First-principles data

r²SCAN predicts that the (100) surface of TiVN [P4/nmm, tetragonal] (thickness t = 6.0 Å) has a work function φ of 3.44 eV. r²SCAN gives a (100)-oriented film of Ti2Al3 (~8 Å slab cut parallel to {110} of the cubic parent structure, with Si occupying the outermost Al sites) a work function φ of 3.86 eV. GW (G0W0@r²SCAN) predicts that YCuMo2O8 [P-1] (remark: doubtful: the cell's symmetry or starting geometry may have kept it from a lower structure) has a strong-absorption edge at α = 10 × 10⁴ cm⁻¹ of 2.284 eV, a power reflection coefficient at 589 nm of 25.83 %, a n at 589 nm of 3.053 and an extinction coefficient at 589 nm of 0.197. r²SCAN+D3(BJ) predicts that NbTe2 [P-6m2, hexagonal] has an electronic density of states near the Fermi level (within about 0.4 eV) of 0.745 states/eV per atom. r²SCAN+rVV10 gives the (100) surface of RbMgMnCl6 [C2] (13.0 Å film) a CBM depth below vacuum of 6.34 eV. HSE06 gives SrCoSeO6 [P312, trigonal] a net magnetic moment μ of 0.11 μ_B/atom. r²SCAN+SOC predicts that the (010) surface of AuAsTe4 [C2/m] (8.4 Å film) (remark: doubtful: it includes the strain energy of another functional's geometry) has a surface energy of 0.34 J/m2. MS-B86bl gives the (100) surface of Ta2NbSi2 [P4/mbm, tetragonal] (thickness t = 6.7 Å) (remark: doubtful: it includes the strain energy of another functional's geometry) a surface energy of 2.58 J/m2. r²SCAN+D3(BJ) gives neutral interstitial selenium (Se_i) in MgCd2Zn2Se5 [R3m, rhombohedral] (40 atoms per supercell, pure elements as reference) a formation enthalpy of 1.55 eV. HSE06 gives Al substituting for Fe (15-fold site) in Fe5Si3 [P63/mcm] (1 in 20) a substitutional energy of 0.45 eV. PET-MAD-S 1.6 (machine-learned potential) gives Cd2SnGeAs4 [C2, monoclinic] a CdSnAs2–CdGeAs2 mixing energy (I-42d endmembers as reference) of 3.751 meV/atom. HISS+SOC gives the (010) surface of Ag2CdSiSeTe3 [Cm, monoclinic] (thickness t = 17.5 Å) a computed VBM–CBM gap of 1.61 eV.